We ran r²SCAN+rVV10 on Sr₃AlP₃ (strontium aluminum phosphide) (#64) and found that its ρ is 3.43 g/cm^3, its energy above the convex hull of competing phases is -42 meV/atom and its atomisation energy per atom is 4.15 eV/atom. We ran the Bethe-Salpeter equation for an X-ray absorption spectrum (on r²SCAN's bands) on Al₂(C₈H₂₂N₂)(PO₄)₂F₂ (#2) (element: O, site: O4) (remark: at one of O's 4 sites) and found that its BSE-calculated cross-section σ at the first peak of the oxygen K-edge NEXAFS spectrum is 2.67 Mb. We ran G₀W₀@r²SCAN, with spin-orbit coupling where it matters, at 300 K on langasite-type NbGa₃Sr₃Si₂O₁₄ and found that its hole DOS effective mass (G0W0) is 8.66 m₀. When ordered AgIn₀.₅Al₀.₅SeS (#5) is calculated with hybrid DFT (HSE06), the total magnetic moment per atom is 0.00 μB/atom.